{"formula": "α-cristobalite SiO2(101) with 4.9 single silanols per nm²", "case": "C atom (in C4H10O2Sb; bonded to 2 H, O and C; C-O 1.43 Å, C-C 1.51 Å) of the adsorbed product of the step O-H* + Sb(OEt)3 → O-Sb(OEt)2* + EtOH, coverage 0.61 per nm²", "xc": "r2SCAN ΔSCF on r2SCAN+rVV10 geometries", "remark": "its lab check passed, but had no case like this; the product may have lower forms; less sure, as electrons probably drifted into a level that the hole pulls down", "C 1s BE (vs. E_vac of the adsorbate-free surface, one-point calibration to experiment) [eV]": 291.49}
{"formula": "clean Si(111) surface in its 2×2 reconstruction with adatoms", "case": "band of the wag of PH2 bonded to Si (one mode per cell) at the reacting site after the step PH3(g) → PH2* + H* (at an adatom and the nearest rest atom (bare Si and bare Si)), 1.5 nm² cell", "xc": "rev-vdW-DF2", "remark": "not checked against measurements; the product may have lower forms", "out-of-plane IR intensity per cell [km/mol]": 0.1}
{"formula": "Ta2AlC", "sg": "P63/mmc", "case": "Nb migration by the interstitial mechanism", "xc": "RPBE on r2SCAN geometries", "remark": "not checked against measurements", "activation energy for migration within the (001) plane [eV]": 1.20, "E_m (3D), upper bound [eV]": 6.58, "transition-state solution energy of Nb, highest saddle, vs. elemental bulk Nb [eV]": 3.92}
{"formula": "GaN", "case": "Fe-N pair (Fe_{Ga}–N_{i}), net spin 4 μB at charge 0 and 3 μB at charge -1", "xc": "HSE", "mass-weighted displacement ΔQ between charge states 0 and -1 [amu^½ Å]": 1.77, "largest atom displacement on changing charge state, 0/-1 [Å]": 0.14}
{"formula": "a-In-Ga-O (cation ratio In:Ga = 1:2)", "case": "13 O atoms (those within 4 Å of the defect) at an O vacancy holding one H (charge +1; as H on metal; the missing O was bonded to 1 In and 2 Ga; nearest metals Ga at 1.8 Å, Ga at 1.9 Å, In at 2.1 Å, Ga at 3.0 Å and Ga at 3.3 Å)", "xc": "r²SCAN", "remark": "not checked against measurements; a learned potential made the glass; without the cell's charged background, about 0.2 eV higher per unit of positive charge", "mean O 1s ΔBE (initial state, same atoms, defective minus defect-free) [eV]": 0.26}
{"formula": "α-As2Te3", "sg": "C2/m, monoclinic", "case": "Bi atom occupying a Te lattice site, on the 4i site with 3 As neighbours at a mean 2.80 Å, in the growth that favours it most, with chemical potentials relative to the elements of -0.66 eV for Bi and -0.01 eV for Te", "xc": "r2SCAN+rVV10 with HSE06 band edges", "remark": "not checked against measurements", "E_f(q = +3, E_F = E_VBM) [eV]": 1.22, "E_f(q = -1, E_F = E_VBM) [eV]": 1.36}
{"formula": "antipolar orthorhombic (Pbca) ZrO2 with Se on 6.25% of the anion sites", "case": "stress-free, Zr32O60Se4 cell", "xc": "GGA-PBEsol", "remark": "not checked against measurements", "smallest pseudocubic lattice constant [Å]": 5.101, "b_pc (a_pc ≤ b_pc ≤ c_pc) [Å]": 5.142, "length of the longest pseudocubic cell edge [Å]": 5.343}
{"formula": "Ni3Si", "sg": "Pm-3m, cubic", "case": "Hf atom occupying a Si lattice site", "xc": "r²SCAN", "Bader charge on Hf [e]": 1.56, "Hf magnetic moment [μ_B]": 0.02, "Ω_rel [Å3]": 9.0, "shortest Hf-Ni interatomic distance [Å]": 2.54}
{"formula": "Ru(acac)3(ads) → Ru(acac)2(ads) + acac(ads) on NH-precovered Ru(0001) (5.7 NH/nm²)", "case": "1.59 nm² cell, acac: acetylacetonate", "xc": "RPBE//rev-vdW-DF2", "remark": "the barrier may be far too high, as the path may not begin at the reactant's lowest pose; DFT didn't follow the whole path; the clean surface's value is doubtful", "transition-state destabilisation relative to the clean surface, both energies referenced to the gas (positive = less stable) [eV]": 2.16}
{"formula": "single Sb atom on freestanding pristine monolayer InSe", "xc": "rev-vdW-DF2 on r2SCAN+rVV10 geometries", "remark": "not checked against measurements; assumes that the spin changes freely", "through-sheet diffusion barrier from the deepest site [eV]": 1.15}
{"formula": "the reaction cyclo[C(CH3)(NCH3)N(CH3)SiH]* → SiHN(C(CH3)(NCH3))(CH3)* on Ni(111)", "xc": "r2SCAN+rVV10//rev-vdW-DF2", "remark": "the same calculation in rev-vdW-DF2 missed its lab check", "barrier height from the adsorbed reactant to the transition state [eV]": 0.32}
{"formula": "Ta2N", "sg": "P-3m1, trigonal", "case": "free-standing wire, 0.62 nm across and running along [10-10],, 12 atoms per repeat, as Ta8N4", "xc": "PBEsol on rescaled r2SCAN geometries", "remark": "not checked against measurements", "formation energy per atom relative to the parent bulk crystal at 0 K [eV atom⁻¹]": 1.851, "(E − E_bulk)/A at 0 K (A the nominal surface area) [J/m2]": 3.46}